Relaxed structures from a DFT study of N on O's site near the interface of amorphous HfO2 on amorphous InGaZn4O7

They can include metastable forms and reference structures, such as a clean host or a free molecule. Learned potentials proposed many of the starting structures, and made any amorphous part.

A periodic cell (Ga22Hf80In22NO313Zn88, charge +1), relaxed in HSE06:
526
Lattice="11 11 0 -11 11 0 0 0 26.5684" pbc="T T T"
O -6.598 8.616 0.069
N 4.709 8.589 0.27
O -0.027 7.128 0.568
O 2.939 17.481 0.614
O -0.08 18.16 0.562
O 2.965 6.48 0.652
In 1.411 2.524 0.846
O 6.074 8.62 0.866
O -4.206 8.983 0.872
O -1.256 9.509 0.882
In 1.473 13.551 0.855
O 9.505 9.518 0.953
Zn -0.006 21.811 1.001
Zn -3.65 7.121 1.095
Zn 0.205 10.786 1.058
Zn -3.734 17.968 1.118
O -9.196 10.006 1.23
O -4.841 5.585 1.312
Zn -8.175 8.403 1.309
O -4.899 16.435 1.329
Zn 2.979 8.389 1.437
O 1.939 9.982 1.432
Zn -5.096 12.75 1.391
O 1.284 4.481 1.473
O -5.88 10.958 1.475
O 5.338 11.044 1.479
Zn 5.818 12.931 1.477
O 1.266 15.513 1.453
In -2.994 10.509 1.553
In 7.769 10.571 1.597
Zn 4.383 17.02 1.929
O -0.212 1.582 2.02
Zn 4.375 5.964 2.017
Zn 3.415 11.112 2.017
O -0.108 12.591 2.024
Zn -7.737 11.062 2.079
Zn -0.823 7.915 2.193
Zn -0.911 18.934 2.191
O -3.159 12.421 2.279
O 7.725 12.505 2.313
Zn -5.468 9.183 2.429
O 2.671 12.878 2.45
O -8.444 12.842 2.462
O -5.619 14.118 2.623
O 5.348 14.356 2.642
O -2.121 4.146 2.706
Zn -4.092 4.447 2.722
O -2.134 15.108 2.692
Zn -4.123 15.274 2.722
Ga -1.75 2.378 2.784
O -2.573 7.252 2.786
O -6.795 7.861 2.77
Zn 5.374 9.137 2.794
Ga -1.684 13.356 2.764
O -2.66 18.244 2.752
O 4.163 7.703 2.966
Zn 1.445 5.152 3.225
Zn 1.429 16.207 3.205
O 7.032 9.926 3.515
O -3.978 9.959 3.551
O 3.405 16.499 3.616
Zn 0.928 1.838 3.709
O 3.429 5.339 3.653
O 0.109 6.508 3.683
Zn 1.011 12.829 3.705
In -7.308 14.151 3.737
O 0.051 17.508 3.663
In 3.69 14.273 3.765
O -0.74 9.178 3.924
O 4.064 10.49 3.91
O -0.75 20.16 3.923
O -7.081 10.585 3.954
In -1.963 5.72 4.147
In -2.02 16.699 4.119
O 1.675 3.5 4.442
Zn -2.822 8.67 4.409
Zn -5.276 11.213 4.378
Zn 5.796 11.318 4.376
O 1.694 14.548 4.413
O -1.089 1.873 4.511
Zn 8.237 8.697 4.464
O -1.033 12.867 4.499
Ga 3.68 18.169 4.468
O 2.177 8.348 4.639
O -3.957 15.857 4.623
O 2.177 19.35 4.609
O -3.918 4.896 4.651
Ga 3.554 6.962 4.691
Zn -0.888 10.944 4.714
Zn 10.14 10.938 4.737
Ga 0.39 7.961 4.792
Ga 0.387 18.93 4.785
O 4.98 13.086 5.035
Ga 2.78 10.03 5.12
O -9.759 11.307 5.106
O 1.345 11.324 5.07
O -6.04 13.053 5.067
Ga -8.283 10.052 5.172
Zn -4.688 14.348 5.505
Zn 6.334 14.385 5.506
O -2.736 7.208 5.675
O -5.959 7.424 5.654
O 5.023 7.378 5.726
O -2.759 18.182 5.656
Zn 1.024 4.667 5.915
O -0.972 4.966 5.875
Zn 0.974 15.657 5.929
O -1.021 15.94 5.852
Zn -1.459 3.07 6.106
Zn -4.501 6.165 6.097
O -2.104 10.428 6.12
O 8.866 10.39 6.089
Zn -1.467 14.04 6.096
Zn -4.51 17.131 6.088
O 2.382 6.073 6.264
O 6.022 10.863 6.33
O -4.994 10.85 6.363
O 2.231 17.017 6.435
O 0.068 7.916 6.593
Ga 1.196 12.34 6.64
O 0.017 18.925 6.571
Ga 1.16 1.355 6.661
O -3.259 13.417 6.739
O 7.748 13.424 6.732
Zn -5.66 8.994 6.767
Zn 5.351 8.988 6.763
Zn -6.356 12.271 6.794
Zn 4.671 12.297 6.781
O 0.433 2.997 6.939
O -7.655 9.603 6.866
O 3.353 9.595 6.85
Ga -3.334 11.508 6.944
Ga 7.681 11.514 6.94
O 0.429 13.964 6.924
O -5.658 15.506 6.908
O 5.333 15.53 6.902
In -1.56 6.571 7.335
In -1.572 17.552 7.317
Zn -0.83 9.564 7.363
O -8.184 12.166 7.432
O 2.852 12.174 7.425
Zn -0.839 20.562 7.373
Zn 3.699 5.287 7.525
Zn 3.661 16.274 7.507
Zn 1.941 7.616 7.589
O 0.073 0.3 7.711
O 0.149 11.265 7.706
Zn 1.855 18.528 7.663
O -3.385 5.534 7.995
O -3.386 16.526 7.994
O -4.674 8.338 8.363
O 6.331 8.349 8.362
In -4.431 14.654 8.43
In 6.563 14.673 8.437
Ga -8.343 10.447 8.467
Ga 2.673 10.468 8.459
O -5.769 13.016 8.51
O 5.25 13.022 8.502
Zn 0.625 3.89 8.736
O -0.324 5.584 8.737
O 7.694 11.256 8.743
Zn 0.641 14.889 8.718
O -0.322 16.583 8.724
O -1.614 8.392 8.75
O 1.489 9.08 8.833
O -3.313 11.256 8.752
O -1.624 19.386 8.755
O 1.438 20.075 8.811
O 2.594 4.152 8.917
O 3.475 6.889 8.854
O 2.6 15.132 8.943
O 3.479 17.888 8.898
Zn 3.32 13.347 9.221
Zn -7.697 13.35 9.213
Ga 0.239 0.915 9.448
Ga 0.255 11.918 9.436
Zn -6.377 8.348 9.482
Zn 4.624 8.35 9.474
In -4.265 6.462 9.628
O -6.819 10.244 9.605
O 4.196 10.251 9.597
Zn -5.268 11.532 9.626
Zn 5.743 11.541 9.628
In -4.263 17.459 9.62
O -0.31 2.584 9.827
In -3.303 9.343 9.805
In 7.697 9.342 9.806
O -8.967 11.745 9.837
O 2.05 11.761 9.837
O -0.308 13.584 9.808
O -5.657 15.903 10.036
O 5.359 15.894 10.043
In -0.057 8.945 10.278
In -0.073 19.941 10.297
O -0.876 10.869 10.375
O 10.108 10.87 10.389
Zn -2.749 12.354 10.434
Zn 8.265 12.357 10.431
O -3.642 14.124 10.404
O 7.373 14.124 10.404
In 3.3 5.513 10.469
Ga -0.725 5.931 10.472
In 3.312 16.498 10.477
Ga -0.725 16.923 10.459
O -2.571 6.12 10.885
O -4.937 7.992 10.868
O 6.066 7.993 10.859
O -2.571 17.115 10.878
O -6.94 13.089 11.041
O 4.088 13.081 11.045
O 0.519 7.138 11.064
O -4.098 10.983 11.094
O 6.916 10.986 11.092
O 0.521 18.128 11.058
Zn 5.58 14.343 11.376
Zn -5.441 14.35 11.364
O -2.068 8.868 11.484
In -7.676 10.979 11.538
In 3.332 10.982 11.535
O -2.068 19.864 11.49
Zn -2.571 4.268 11.639
Zn -2.573 15.265 11.633
O -0.57 4.561 11.715
O -0.575 15.556 11.705
Zn -0.233 2.628 11.784
Zn -0.227 13.626 11.767
O -9.407 9.802 11.932
O 1.594 9.82 11.936
O 3.704 6.948 12.033
O 2.309 4.61 12.099
O 2.305 15.601 12.096
O 3.714 17.91 12.085
Zn 2.047 7.97 12.169
Zn -1.571 10.618 12.234
Zn 9.412 10.618 12.246
Zn 2.054 18.952 12.167
O -1.916 12.599 12.288
O 9.083 12.601 12.298
Zn -8.25 13.671 12.412
Zn 2.76 13.669 12.409
Zn -2.698 18.384 12.548
Zn -2.694 7.394 12.553
Ga -5.834 7.952 12.584
Ga 5.163 7.957 12.571
O -6.29 9.739 12.588
O 4.719 9.747 12.585
Zn -4.631 10.786 12.945
Zn 6.375 10.793 12.944
O 1.024 1.835 12.984
O 1.027 12.842 12.975
Zn 0.553 5.456 13.085
Zn 0.556 16.447 13.074
O -5.856 15.013 13.173
O 5.153 15.017 13.175
O -4.453 7.036 13.429
O 6.539 7.033 13.418
O -7.267 11.944 13.457
O 3.73 11.947 13.458
O -2.813 4.106 13.565
O -2.818 15.1 13.559
Zn 3.488 16.113 13.635
Zn 3.479 5.088 13.653
Zn -9.956 10.863 13.7
Zn 1.046 10.871 13.695
O 1.394 7.128 13.778
O -4.455 12.618 13.786
O 6.548 12.623 13.786
O 1.392 18.121 13.778
O -1.442 6.665 13.886
O -0.799 9.98 13.879
Ga -2.727 13.271 13.859
Ga 8.276 13.278 13.868
O -1.447 17.659 13.881
O -0.796 20.976 13.881
Zn -4.502 5.092 13.982
Zn -4.509 16.088 13.974
Zn -0.253 8.131 14.339
O -3.832 9.599 14.292
O 7.173 9.598 14.285
Zn -0.255 19.122 14.334
O 2.956 3.194 14.418
O 2.964 14.204 14.411
O -0.066 4.273 14.648
Zn -6.925 10.266 14.613
Zn 4.074 10.269 14.607
O -0.069 15.267 14.637
O -6.48 8.211 14.731
O 4.514 8.207 14.719
Hf -6.187 13.234 14.685
Hf 4.815 13.242 14.683
O -8.815 9.731 14.897
O 2.185 9.732 14.896
Hf 1.132 2.691 14.994
Hf 1.142 13.696 14.985
O -1.7 12.531 15.187
O 9.314 12.539 15.19
Hf -1.72 16.257 15.346
Hf -1.713 5.27 15.36
Hf 2.577 7.72 15.42
Hf -2.257 10.337 15.379
Hf 8.747 10.33 15.381
Hf 2.578 18.718 15.421
O 3.101 5.761 15.453
Hf -4.487 7.855 15.532
Hf 6.512 7.851 15.52
O 3.11 16.763 15.451
O -3.725 5.903 15.619
O -10.021 11.86 15.612
O 0.975 11.864 15.6
O -3.731 16.898 15.609
O -6.227 11.695 16.027
O 4.775 11.696 16.019
O -5.889 14.775 16.044
O 5.115 14.775 16.047
O -2.523 8.354 16.114
O -2.523 19.349 16.105
O -2.793 3.775 16.247
O 0.645 7.956 16.162
O -2.805 14.767 16.242
O 0.649 18.948 16.157
O 7.542 11.473 16.548
O -0.75 10.007 16.625
O -3.465 11.47 16.555
O -0.748 20.998 16.626
O 1.828 3.309 16.818
O 1.836 14.313 16.81
Hf -9.689 10.276 16.872
Hf 1.308 10.279 16.864
O -5.603 6.575 17.022
O 5.395 6.573 17.014
O -5.122 9.109 17.017
O 5.877 9.107 17.001
Hf 3.386 4.624 17.129
O -1.172 6.037 17.144
Hf 3.395 15.625 17.124
O -1.18 17.025 17.127
O -8.096 8.764 17.192
O 2.901 8.767 17.191
Hf -2.269 13.071 17.232
Hf 8.74 13.075 17.228
Hf -4.395 4.726 17.381
Hf -4.403 15.719 17.372
Hf -0.904 8.05 17.467
Hf -0.901 19.034 17.458
Hf -5.15 11.075 17.675
Hf 5.853 11.072 17.662
O -0.746 3.512 18.079
O -9.056 11.687 18.099
O 1.949 11.695 18.076
O -0.741 14.508 18.054
Hf -6.519 7.932 18.186
Hf 4.479 7.931 18.177
O -0.841 1.032 18.296
O 2.98 6.22 18.315
O -0.844 12.037 18.303
O -3.749 13.874 18.341
O 7.253 13.867 18.335
O 2.985 17.22 18.319
Hf 0.912 2.298 18.522
Hf 0.917 13.297 18.511
O -6.111 15.261 18.501
O 4.895 15.265 18.505
O 0.331 20.384 18.647
O 0.325 9.401 18.653
O -3.309 5.824 18.763
O -3.306 16.833 18.757
O -2.249 8.671 18.922
O -2.246 19.658 18.907
O -6.276 9.884 18.972
O 4.744 9.877 18.965
O -3.493 11.297 19.013
O 7.499 11.286 19.005
O 2.329 3.795 19.215
Hf -1.438 5.098 19.2
O -5.912 12.486 19.216
O 5.098 12.484 19.212
O 2.333 14.789 19.206
Hf -1.423 16.085 19.182
O 0.302 17.842 19.328
O 0.326 6.872 19.356
Hf -1.627 10.605 19.577
Hf 9.36 10.601 19.569
O -5.361 7.43 19.834
O 5.63 7.396 19.814
Hf 1.869 5.681 20.075
Hf -6.81 14.218 20.089
Hf 4.192 14.22 20.089
Hf 1.86 16.671 20.065
Hf -3.335 18.616 20.228
Hf -3.327 7.673 20.287
Hf -3.784 12.983 20.324
Hf 7.21 12.985 20.305
O -2.352 3.644 20.39
Hf 1.082 8.763 20.373
O -2.334 14.621 20.381
Hf 1.062 19.754 20.37
O 0.636 1.998 20.529
O 0.648 12.977 20.518
O 2.776 7.567 20.615
O -8.6 10.278 20.64
O 2.414 10.303 20.584
Hf -6.645 10.964 20.569
Hf 4.371 10.96 20.559
O 2.754 18.559 20.623
O -0.042 4.68 20.739
O -0.038 15.653 20.717
O 8.986 12.13 20.83
O -1.986 6.411 20.937
O -2.006 12.115 20.858
O -2.002 17.37 20.925
O -0.104 10.331 21.064
O -5.102 14.408 21.109
O 5.898 14.398 21.121
O -0.122 21.336 21.051
O 3.581 4.996 21.187
O -7.669 12.654 21.195
O 3.351 12.657 21.19
O 3.561 15.977 21.193
O -2.619 9.51 21.298
O 8.369 9.496 21.271
O -4.834 11.508 21.421
O 6.179 11.509 21.426
Hf -0.987 2.738 21.57
Hf -0.964 13.724 21.558
Hf -6.295 7.388 21.668
Hf 4.699 7.363 21.654
O -6.271 9.438 21.9
O 4.768 9.413 21.86
Hf -9.428 11.713 21.858
Hf 1.606 11.712 21.854
O 6.75 7.921 22.105
O -4.267 7.983 22.148
O -0.003 7.994 22.097
O -0.045 18.969 22.06
O 1.422 5.962 22.332
O 1.39 16.934 22.31
Hf -0.741 5.898 22.457
Hf -0.777 16.882 22.453
O -5.235 5.892 22.632
Hf 6.707 9.968 22.592
O 5.747 5.874 22.656
Hf -4.378 10.034 22.701
O -3.159 13.521 22.669
O 7.87 13.534 22.678
O -0.171 1.174 22.941
Hf -1.089 9.857 22.852
Hf -1.043 20.857 22.879
O 1.771 3.264 22.983
O 1.68 9.736 23.031
O -0.139 12.137 22.96
O 1.718 14.233 22.952
Hf -4.463 15.059 22.971
Hf 6.544 15.075 22.968
Hf 2.977 4.703 23.139
O -9.532 9.738 23.085
Hf 2.918 15.675 23.123
O -0.674 3.95 23.195
O -0.706 14.934 23.185
O -2.705 5.483 23.437
O 3.591 7.242 23.364
O 3.563 18.301 23.35
Hf 1.575 7.729 23.5
O 8.307 10.886 23.507
O -2.712 16.502 23.465
Hf 1.531 18.696 23.47
O -2.695 10.866 23.577
O -6.371 14.487 23.637
O 4.607 14.534 23.639
O -2.124 8.256 23.795
O -8.685 11.972 23.818
O 2.401 12.008 23.802
O -2.146 19.27 23.778
Hf -3.862 7.081 24.086
Hf -3.883 18.09 24.072
O -5.263 11.588 24.219
O 5.71 11.733 24.289
O 6.113 8.961 24.413
Hf 0.545 2.485 24.484
O 0.024 6.741 24.527
O -4.902 8.895 24.479
Hf 0.521 13.48 24.497
O -0.053 17.746 24.495
Hf -3.248 12.502 24.636
Hf 7.784 12.5 24.593
O -0.143 9.627 24.749
Hf -6.971 12.882 24.838
O 2.424 16.705 24.826
Zn -1.861 4.147 24.883
O 2.487 5.675 24.879
Hf 4.048 12.967 24.868
Zn -1.873 15.134 24.881
O -0.293 20.738 24.86
Hf 1.864 10.465 25.012
O -3.824 14.567 24.961
O 7.167 14.564 24.957
O -1.464 2.128 25.106
Hf -9.196 10.434 25.099
O -1.463 13.103 25.103
O -5.388 6.135 25.234
O 5.637 6.112 25.251
O 2.352 8.482 25.298
O 2.129 19.402 25.283
Hf -7.088 7.152 25.436
Hf 3.954 7.119 25.489
O 2.393 2.901 25.609
O 2.362 13.962 25.591
O -0.007 4.117 25.741
Hf -1.133 8.094 25.663
O -7.331 11.026 25.734
O -0.041 15.14 25.726
Hf -1.187 19.125 25.66
O 3.664 11.102 25.822
O -2.787 6.982 25.908
Hf 5.55 10.297 25.917
O -2.892 18.121 25.95
Hf -5.431 10.193 26.019
O 0.763 0.93 26.064
O 0.822 11.908 26.053
O 7.373 11.22 26.235
Zn -5.116 15.353 26.246
Zn 5.932 15.443 26.246
O -3.726 11.408 26.316
Hf 1.099 5.647 26.405
O -5.907 13.571 26.36
O 5.062 13.691 26.421
Hf 1.059 16.68 26.378
